First-principles data

DFT-r2SCAN gives monoclinic Mg2Ag2TeO6 in No. 12 a [10−1] hole mass of 1.1 m₀, a m*h,b of 1.9 m₀ and a mh* at 9° from [101] of 6.7 m₀. DFT-HSE06 predicts that monoclinic PdCuRbS5 in No. 11 has a computed electronic band gap of 2.01 eV. r²SCAN+rVV10 gives monoclinic C2H6CdCl2N10 in No. 14 a C44 of 18.9 GPa, a C55 of 12.3 GPa, a C66 of 5.2 GPa, a C15 of 2.5 GPa, a C25 of 7.7 GPa and a C35 of 12.0 GPa. DFT-r2SCAN gives rhombohedral Rh3MnMg3 in No. 166 a magnetization M of 0.00 μ_B/atom. r²SCAN+rVV10 predicts that monoclinic CrAlSe3 in No. 11 has a volume per atom of 23.5 Å^3/atom. DFT-r2SCAN gives orthorhombic YCa3B24 in No. 65 a T_vis of a 10 nm film of 76 %, a width of the photon-energy range with hyperbolic dispersion of 0.00 eV and a mean interband ε″ (800–2500 nm) of 2.3. DFT-r2SCAN predicts that Nd2MoO4(SeO3)2 in P-1 has an EFG Vzz (Mo) of 6.52 ×10²¹ V/m², an EFG asymmetry (Mo) of 0.64, a Mo quadrupolar coupling magnitude of 3.47 MHz and a highest pure quadrupole resonance frequency of molybdenum of 0.974 MHz. DFT-r2SCAN gives Zr4N3 in C2/m an average QTAIM charge of Zr of 1.49 e and an average QTAIM charge of N of -1.99 e. DFT-r2SCAN gives SrAu2S4 in I41/a an electronic band gap at the r2SCAN level without SOC of 0.94 eV. DFT-r2SCAN gives tetragonal ZnIr2Ti3 in No. 123 a real part of the dielectric function at 633 nm of 0.48 and an imaginary permittivity ε″ at 633 nm of 20. DFT-r2SCAN predicts that Ba2NiRhSn4 in Amm2 has an average QTAIM charge of Ba of 1.21 e, an average QTAIM charge of Ni of -0.57 e, an average QTAIM charge of Rh of -1.02 e and an average QTAIM charge of Sn of -0.21 e. r²SCAN+rVV10 shifted to the HSE06 gap gives monoclinic Ba2GeSe2S2 in No. 11 a refractive index at 589 nm for light polarized along b of 2.35, a refractive index at 589 nm nearly parallel to a* of 2.37 and a refractive index at 589 nm at 5° to the c axis of 2.48.